According to r²SCAN+rVV10, the reaction Ge-Ge + H2O → Ge-OH + H-Ge of one molecule with one Ge-Ge bond in non-crystalline GeSe (d(Ge–Ge) = 2.59 Å, bond selected for a low-lying TS and product, attacked Ge bonded to 2 Se + 1 Ge, leaving Ge bonded to 3 Se + 1 Ge, angles 107°, 116°, 122° to the bond) (remark: a learned potential made the glass; the highest of 2 saddles) has a change in zero-point energy from the isolated gas molecule and empty glass to the transition state of 0.04 eV. According to r²SCAN+rVV10, the reaction Si-H + H2 → Si-H + H2 of one molecule with one Si-H bond in Si-rich a-SiN:H with 13 at.% H (Si52N56H16 model) (scissile bond 1.48 Å, one site picked for low product energy, Si reaction center bound to 2 H and 2 N, departing H bound to 1 Si) (remark: the glass is a bond-switching model; other bonds change too) has a change in zero-point energy from the isolated gas molecule and empty glass to the transition state of 0.09 eV. At the r²SCAN+rVV10 level, the reaction ZrCp(NMe2)3 → Zr(C5H5)(NMe2)2* + NMe2* (dissociative adsorption) on bare monoclinic HfO2(-111) (1.31 nm² cell) shows a ZPE contribution to the saddle-point energy relative to the separated reactants of 0.01 eV and a zero-point energy correction to the reaction energy from the separated reactants to the product of 0.01 eV. At the r²SCAN+rVV10 level, the reaction Mg-O + H2 → Mg-H + H-O of one molecule with one Mg-O bond in non-crystalline MgSiO3 (a single bond of length 2.01 Å selected for low TS energy, target Mg bound to 4 O, departing O bound to 1 Si plus 3 Mg at 88°, 91° and 122° from the bond) (remark: a learned potential made the glass; other bonds change too; rough, as the saddle's unstable mode wasn't resolved; includes a lasting rearrangement of the glass; a higher saddle may lie on the way) shows a change in zero-point energy from the isolated gas molecule and empty glass to the transition state of 0.21 eV. At the r²SCAN+rVV10 level, the reaction B-O + H2 → B-H + H-O of one molecule with one B-O bond in borosilicate glass with a 4:15 molar ratio of boron to silicon (model composition Si30B8O72) (one reaction site chosen for a low transition state: 1.37 Å bond, attacked B 3-fold coordinated by O, leaving O linked to 1 B and 1 Si at 125° from the bond) (remark: the glass is a bond-switching model; the attacked bond doesn't fully break) shows a change in zero-point energy from the isolated gas molecule and empty glass to the transition state of 0.13 eV and a zero-point energy correction to the reaction energy (relative to the free gas and the empty glass) of 0.27 eV. According to r²SCAN+rVV10, the reaction Si-O + NH3 → Si-NH2 + H-O of one molecule with one Si-O bond in non-crystalline HfSiO4 (scission of a representative 1.62 Å bond, with 4 O around the attacked silicon and 2 Si subtending 133° at the leaving oxygen) (remark: a learned potential made the glass; other bonds change too; a higher saddle may lie on the way; the search may have missed a lower form) has a change in zero-point energy from the isolated gas molecule and empty glass to the transition state of 0.00 eV. According to r²SCAN+rVV10, the reaction Y-O + NH3 → Y-NH2 + H-O of one molecule with one Y-O bond in amorphous Y2O3 (at one 2.12 Å bond picked for a low transition state, with the attacked Y bonded to 5 O, and the leaving O to 4 Y at angles of 96°, 98° and 160° to the bond) (remark: a learned potential made the glass; other bonds change too; the attacked bond doesn't fully break) has a change in zero-point energy from the isolated gas molecule and empty glass to the transition state of -0.02 eV and a zero-point energy correction to the reaction energy (relative to the free gas and the empty glass) of 0.10 eV. At the r²SCAN+rVV10 level, the reaction O-Co(C5H5)* + MeOH → O-Co(OMe)* + CpH (co-reactant's ligand exchange; following O-H* + CoCp2 → O-Co(C5H5)* + CpH; the grafted Co is bonded to one O and one OH of the surface) on α-cristobalite SiO2(101) with 4.9 single silanols per nm² (1.63 nm² cell) (remark: the reference surface isn't in its lowest form; the reference surface relaxed to a lower form) shows a ZPE contribution to the saddle-point energy relative to the separated reactants of -0.07 eV and a ΔZPE of reaction (separated reactants → separated products) of -0.01 eV.